Formula & System & Method & O-Ca separation at the saddle point (bond formed in the reaction) [angstrom] & Sn-F separation at the saddle point (bond formed in the reaction) [angstrom] & Sn-O distance at the transition state, a bond that the reaction breaks, shorter of two [angstrom] & Sn-O interatomic distance at the saddle point, longer of two bonds the reaction breaks [angstrom] & Length of the shortest of 3 scissile F-Ca bonds in the transition-state geometry [angstrom] & Length of the longest of 3 scissile F-Ca bonds in the transition-state geometry [angstrom] \\
\hline
CaF$_{2}$(111) surface & ligand transfer F* + Sn(acac)2 → acac* + SnF(acac), which hands acac to a top Ca atom (originally bonded to 7 F), surface unit cell of 1.52 nm² & r2SCAN+rVV10 & 2.31 & 2.07 & 3.32 & 3.48 & 2.27 & 3.50 \\